Simulation summary

compound & system & functional & remark & d(Si–C), mean over bonds between added atoms and substrate [Å] & d(Ti–C), mean over bonds between added atoms and substrate [Å] \\
\hline
Si-terminated C54 TiSi2(010) with one adsorbed C atom per cell & cut with its top layer 0.72 Å above the next (Ti) layer, 163 Å² surface cell, with a the shortest axis and c the longest & DFT-r2SCAN & the bare face reconstructs in this cell & 1.78 & 2.37 \\